ordered Ba2.5Sr0.5Pd2 (C2/m)
functional: r2SCAN
plasma frequency: 2.00 eV
root mean square (RMS) electron velocity on the Fermi surface: 3.62 ×10⁵ m/s
resistivity–mean free path product (ρλ): 47.8 ×10⁻¹⁶ Ω m²
minimum unscreened plasma frequency: 1.96 eV
largest principal plasma frequency: 2.04 eV
best-axis ρλ: 46.7 ×10⁻¹⁶ Ω m²

YFeCuSi2 (I-4m2)
functional: r2SCAN
plasma frequency: 3.04 eV
root mean square (RMS) electron velocity on the Fermi surface: 3.64 ×10⁵ m/s
resistivity–mean free path product (ρλ): 20.5 ×10⁻¹⁶ Ω m²
minimum unscreened plasma frequency: 2.90 eV
largest principal plasma frequency: 3.31 eV
best-axis ρλ: 17.4 ×10⁻¹⁶ Ω m²

Zr2Cr2Si2C (C2/m)
functional: r2SCAN
plasma frequency: 2.42 eV
root mean square (RMS) electron velocity on the Fermi surface: 2.83 ×10⁵ m/s
resistivity–mean free path product (ρλ): 25.6 ×10⁻¹⁶ Ω m²
minimum unscreened plasma frequency: 2.01 eV
largest principal plasma frequency: 2.87 eV
best-axis ρλ: 19.2 ×10⁻¹⁶ Ω m²

Ca3Pd2Ge7 (Cmmm)
functional: r2SCAN
plasma frequency: 4.92 eV
root mean square (RMS) electron velocity on the Fermi surface: 6.74 ×10⁵ m/s
resistivity–mean free path product (ρλ): 14.5 ×10⁻¹⁶ Ω m²
minimum unscreened plasma frequency: 2.97 eV
largest principal plasma frequency: 5.85 eV
best-axis ρλ: 10.4 ×10⁻¹⁶ Ω m²

WMoTeSe2S (P3m1)
functional: r²SCAN+rVV10
plasma frequency: 0.45 eV
root mean square (RMS) electron velocity on the Fermi surface: 1.74 ×10⁵ m/s
resistivity–mean free path product (ρλ): 465 ×10⁻¹⁶ Ω m²
minimum unscreened plasma frequency: 0.00 eV
largest principal plasma frequency: 0.55 eV
best-axis ρλ: 310 ×10⁻¹⁶ Ω m²

Mg5Pd6Si (Cmmm)
functional: r2SCAN
plasma frequency: 6.24 eV
root mean square (RMS) electron velocity on the Fermi surface: 7.81 ×10⁵ m/s
resistivity–mean free path product (ρλ): 10.4 ×10⁻¹⁶ Ω m²
minimum unscreened plasma frequency: 5.57 eV
largest principal plasma frequency: 6.60 eV
best-axis ρλ: 9.52 ×10⁻¹⁶ Ω m²

BaCu3Se3 (Pm-3n)
functional: r2SCAN
plasma frequency: 2.84 eV
root mean square (RMS) electron velocity on the Fermi surface: 5.36 ×10⁵ m/s
resistivity–mean free path product (ρλ): 32.9 ×10⁻¹⁶ Ω m²

Ba3Ni2P4 (C2/m)
functional: r2SCAN
plasma frequency: 3.21 eV
root mean square (RMS) electron velocity on the Fermi surface: 4.76 ×10⁵ m/s
resistivity–mean free path product (ρλ): 23.4 ×10⁻¹⁶ Ω m²
minimum unscreened plasma frequency: 1.29 eV
largest principal plasma frequency: 4.22 eV
best-axis ρλ: 13.6 ×10⁻¹⁶ Ω m²

Ni2IrTe6 (C2/m)
functional: r²SCAN+rVV10
plasma frequency: 3.31 eV
root mean square (RMS) electron velocity on the Fermi surface: 5.55 ×10⁵ m/s
resistivity–mean free path product (ρλ): 27.6 ×10⁻¹⁶ Ω m²
minimum unscreened plasma frequency: 2.67 eV
largest principal plasma frequency: 3.60 eV
best-axis ρλ: 23.6 ×10⁻¹⁶ Ω m²

NbRhZn2 (F-43m)
functional: r2SCAN
plasma frequency: 0.50 eV
root mean square (RMS) electron velocity on the Fermi surface: 1.66 ×10⁵ m/s
resistivity–mean free path product (ρλ): 358 ×10⁻¹⁶ Ω m²

Mg2ZnGa (P4/mmm)
functional: r2SCAN
plasma frequency: 8.97 eV
root mean square (RMS) electron velocity on the Fermi surface: 13.0 ×10⁵ m/s
resistivity–mean free path product (ρλ): 8.31 ×10⁻¹⁶ Ω m²
minimum unscreened plasma frequency: 8.83 eV
largest principal plasma frequency: 9.25 eV
best-axis ρλ: 7.71 ×10⁻¹⁶ Ω m²

Sc2ZrGa6 (P6/mmm)
functional: r2SCAN
plasma frequency: 4.55 eV
root mean square (RMS) electron velocity on the Fermi surface: 6.78 ×10⁵ m/s
resistivity–mean free path product (ρλ): 16.4 ×10⁻¹⁶ Ω m²
minimum unscreened plasma frequency: 3.63 eV
largest principal plasma frequency: 5.97 eV
best-axis ρλ: 9.74 ×10⁻¹⁶ Ω m²

VMnAs2 (Pnnm)
functional: r2SCAN
plasma frequency: 3.08 eV
root mean square (RMS) electron velocity on the Fermi surface: 3.78 ×10⁵ m/s
resistivity–mean free path product (ρλ): 21.7 ×10⁻¹⁶ Ω m²
minimum unscreened plasma frequency: 2.87 eV
largest principal plasma frequency: 3.46 eV
best-axis ρλ: 16.8 ×10⁻¹⁶ Ω m²

Ca3Pt5Al6 (Pmmn)
functional: r2SCAN
plasma frequency: 3.93 eV
root mean square (RMS) electron velocity on the Fermi surface: 5.01 ×10⁵ m/s
resistivity–mean free path product (ρλ): 17.0 ×10⁻¹⁶ Ω m²
minimum unscreened plasma frequency: 1.98 eV
largest principal plasma frequency: 5.31 eV
best-axis ρλ: 9.89 ×10⁻¹⁶ Ω m²

CrP2O7 (C2)
functional: r²SCAN+U
plasma frequency: 0.47 eV
root mean square (RMS) electron velocity on the Fermi surface: 1.15 ×10⁵ m/s
resistivity–mean free path product (ρλ): 268 ×10⁻¹⁶ Ω m²
minimum unscreened plasma frequency: 0.44 eV
largest principal plasma frequency: 0.51 eV
best-axis ρλ: 231 ×10⁻¹⁶ Ω m²

CeZnTl (P6_3/mmc)
functional: r2SCAN
plasma frequency: 1.73 eV
root mean square (RMS) electron velocity on the Fermi surface: 2.96 ×10⁵ m/s
resistivity–mean free path product (ρλ): 54.6 ×10⁻¹⁶ Ω m²
minimum unscreened plasma frequency: 1.57 eV
largest principal plasma frequency: 1.80 eV
best-axis ρλ: 52.8 ×10⁻¹⁶ Ω m²

Li2NiSi3 (P6_3/mmc)
functional: r2SCAN
plasma frequency: 3.17 eV
root mean square (RMS) electron velocity on the Fermi surface: 6.02 ×10⁵ m/s
resistivity–mean free path product (ρλ): 31.4 ×10⁻¹⁶ Ω m²
minimum unscreened plasma frequency: 2.89 eV
largest principal plasma frequency: 3.30 eV
best-axis ρλ: 30.2 ×10⁻¹⁶ Ω m²

Pt12AgIn3 (P4/mmm)
functional: r2SCAN
plasma frequency: 4.05 eV
root mean square (RMS) electron velocity on the Fermi surface: 3.21 ×10⁵ m/s
resistivity–mean free path product (ρλ): 10.7 ×10⁻¹⁶ Ω m²
minimum unscreened plasma frequency: 3.45 eV
largest principal plasma frequency: 4.33 eV
best-axis ρλ: 9.41 ×10⁻¹⁶ Ω m²

Y2Ag2Ge3 (Cmcm)
functional: r2SCAN
plasma frequency: 2.86 eV
root mean square (RMS) electron velocity on the Fermi surface: 5.08 ×10⁵ m/s
resistivity–mean free path product (ρλ): 33.7 ×10⁻¹⁶ Ω m²
minimum unscreened plasma frequency: 1.79 eV
largest principal plasma frequency: 3.35 eV
best-axis ρλ: 25.6 ×10⁻¹⁶ Ω m²

MnSbS2 (R-3m)
functional: r2SCAN
plasma frequency: 5.09 eV
root mean square (RMS) electron velocity on the Fermi surface: 6.76 ×10⁵ m/s
resistivity–mean free path product (ρλ): 14.5 ×10⁻¹⁶ Ω m²
minimum unscreened plasma frequency: 3.83 eV
largest principal plasma frequency: 5.61 eV
best-axis ρλ: 12.6 ×10⁻¹⁶ Ω m²

Ti2Pd9Zn (P4/mmm)
functional: r2SCAN
plasma frequency: 3.39 eV
root mean square (RMS) electron velocity on the Fermi surface: 3.39 ×10⁵ m/s
resistivity–mean free path product (ρλ): 16.5 ×10⁻¹⁶ Ω m²
minimum unscreened plasma frequency: 2.47 eV
largest principal plasma frequency: 3.77 eV
best-axis ρλ: 14.1 ×10⁻¹⁶ Ω m²

Ni2RhPt5 (Pbam)
functional: r2SCAN
plasma frequency: 5.22 eV
root mean square (RMS) electron velocity on the Fermi surface: 3.45 ×10⁵ m/s
resistivity–mean free path product (ρλ): 7.40 ×10⁻¹⁶ Ω m²
minimum unscreened plasma frequency: 5.05 eV
largest principal plasma frequency: 5.35 eV
best-axis ρλ: 7.01 ×10⁻¹⁶ Ω m²

La3Zn3Al (C2/m)
functional: r2SCAN
plasma frequency: 1.94 eV
root mean square (RMS) electron velocity on the Fermi surface: 2.31 ×10⁵ m/s
resistivity–mean free path product (ρλ): 33.1 ×10⁻¹⁶ Ω m²
minimum unscreened plasma frequency: 1.80 eV
largest principal plasma frequency: 2.04 eV
best-axis ρλ: 30.0 ×10⁻¹⁶ Ω m²

NaCu4As2 (R-3m)
functional: r2SCAN
plasma frequency: 4.17 eV
root mean square (RMS) electron velocity on the Fermi surface: 6.26 ×10⁵ m/s
resistivity–mean free path product (ρλ): 19.3 ×10⁻¹⁶ Ω m²
minimum unscreened plasma frequency: 0.68 eV
largest principal plasma frequency: 5.08 eV
best-axis ρλ: 13.0 ×10⁻¹⁶ Ω m²

Sr2Cu3Ga (Fmmm)
functional: r2SCAN
plasma frequency: 3.81 eV
root mean square (RMS) electron velocity on the Fermi surface: 4.46 ×10⁵ m/s
resistivity–mean free path product (ρλ): 18.0 ×10⁻¹⁶ Ω m²
minimum unscreened plasma frequency: 2.10 eV
largest principal plasma frequency: 4.50 eV
best-axis ρλ: 13.2 ×10⁻¹⁶ Ω m²

Ni3Cu (Pm-3m)
functional: r2SCAN
plasma frequency: 6.58 eV
root mean square (RMS) electron velocity on the Fermi surface: 4.62 ×10⁵ m/s
resistivity–mean free path product (ρλ): 6.24 ×10⁻¹⁶ Ω m²
degree of transport spin polarisation: 32 %

CoPd5Se12 (C2/m)
functional: r²SCAN+rVV10
plasma frequency: 2.06 eV
root mean square (RMS) electron velocity on the Fermi surface: 4.53 ×10⁵ m/s
resistivity–mean free path product (ρλ): 54.8 ×10⁻¹⁶ Ω m²
minimum unscreened plasma frequency: 1.83 eV
largest principal plasma frequency: 2.16 eV
best-axis ρλ: 50.0 ×10⁻¹⁶ Ω m²

Sc2Ir2Ga (Immm)
functional: r2SCAN
plasma frequency: 3.85 eV
root mean square (RMS) electron velocity on the Fermi surface: 4.76 ×10⁵ m/s
resistivity–mean free path product (ρλ): 17.0 ×10⁻¹⁶ Ω m²
minimum unscreened plasma frequency: 2.91 eV
largest principal plasma frequency: 5.14 eV
best-axis ρλ: 10.4 ×10⁻¹⁶ Ω m²

La5In2 (C2/c)
functional: r2SCAN
plasma frequency: 1.71 eV
root mean square (RMS) electron velocity on the Fermi surface: 1.90 ×10⁵ m/s
resistivity–mean free path product (ρλ): 34.0 ×10⁻¹⁶ Ω m²
minimum unscreened plasma frequency: 1.59 eV
largest principal plasma frequency: 1.90 eV
best-axis ρλ: 28.5 ×10⁻¹⁶ Ω m²

ZrIrPt2 (P4/mmm)
functional: r2SCAN
plasma frequency: 4.58 eV
root mean square (RMS) electron velocity on the Fermi surface: 4.34 ×10⁵ m/s
resistivity–mean free path product (ρλ): 11.5 ×10⁻¹⁶ Ω m²
minimum unscreened plasma frequency: 4.37 eV
largest principal plasma frequency: 4.98 eV
best-axis ρλ: 9.20 ×10⁻¹⁶ Ω m²

Ca2Co (C2/m)
functional: r²SCAN+rVV10
plasma frequency: 2.04 eV
root mean square (RMS) electron velocity on the Fermi surface: 2.51 ×10⁵ m/s
resistivity–mean free path product (ρλ): 32.5 ×10⁻¹⁶ Ω m²
minimum unscreened plasma frequency: 1.49 eV
largest principal plasma frequency: 2.41 eV
best-axis ρλ: 23.3 ×10⁻¹⁶ Ω m²

Zr8C5 (R-3m)
functional: r2SCAN
plasma frequency: 2.07 eV
root mean square (RMS) electron velocity on the Fermi surface: 3.03 ×10⁵ m/s
resistivity–mean free path product (ρλ): 38.4 ×10⁻¹⁶ Ω m²
minimum unscreened plasma frequency: 2.00 eV
largest principal plasma frequency: 2.10 eV
best-axis ρλ: 37.5 ×10⁻¹⁶ Ω m²